Calculated properties

- Nb5Te4 (niobium telluride) (I4/m), non-spin-polarized: r2SCAN meta-GGA ΔEf -0.44 eV per atom
- Sn5As6 (tin arsenide) (P-3m1): r2SCAN meta-GGA ρ_calc 5.47 g/cc, energy above the convex hull of competing phases 54 meV per atom, cohesive energy (E_coh) 3.06 eV per atom, total density of states (TDOS) at EF 0.01 per eV per atom
- WP2O7 (I-42d): r2SCAN meta-GGA ΔEf -2.13 eV per atom
- Sr3Bi2O (Cmcm): r²SCAN+rVV10 atomic volume 30.5 Å3/atom
- Ra4TiO6 (C2/m): r2SCAN meta-GGA ΔEf -2.91 eV per atom
- LaGeSe4 (P21/m): r²SCAN+D4 ΔEf -1.02 eV per atom
- Cd14TiTe16 (cadmium titanium telluride) (P-42m), (110) surface: r²SCAN+rVV10 (remark: may be polar) E_surf 0.42 J m-2
- AgZn19Ge20N40 (P1): r2SCAN meta-GGA ΔEf -0.29 eV per atom
- BaCa3Te2Se2 (P4/nmm): r²SCAN+rVV10 ρ_calc 4.40 g/cc, cohesive energy (E_coh) 4.51 eV per atom
- K2SnTe5 (potassium tin telluride) (I4/mcm): r²SCAN+rVV10 ρ_calc 5.03 g/cc, energy above the convex hull of competing phases -20 meV per atom, cohesive energy (E_coh) 2.88 eV per atom; vs expt.: density = 5.02 g/cm³ (tetragonal, X-ray density)
- TlZr2AsS2 (P-3m1): r2SCAN meta-GGA atomic volume 23.1 Å3/atom
- Cs3BiO (P31): HSE06 hybrid DFT calculated minimum direct band gap 1.39 eV, calculated energy gap including spin-orbit interaction 0.91 eV
- NaAgAl2O4 (sodium silver aluminum oxide) (P-3m1), (01-13) surface: r²SCAN+rVV10 E_surf 1.34 J m-2
- Zn3Ga10GeAs14 (C2), (11-3) surface, slab: large: r2SCAN meta-GGA r²SCAN ΔE_ads(H) -0.81 eV, r²SCAN ΔE_ads(O) 0.27 eV, r2SCAN adsorption energy of H relative to that of O -1.07 eV
- MnFeOs2 intermetallic (Cmcm): r2SCAN meta-GGA ΔEf -0.01 eV per atom
- alpha-Al2S3, non-spin-polarized: HSE06 hybrid DFT calculated minimum direct band gap 3.99 eV, ρ_calc 2.26 g/cc; vs expt.: Al2S3 (P61): density = 2.37 g/cm³; Al2S3 (α, P61): band gap = 4.1 eV (300 K)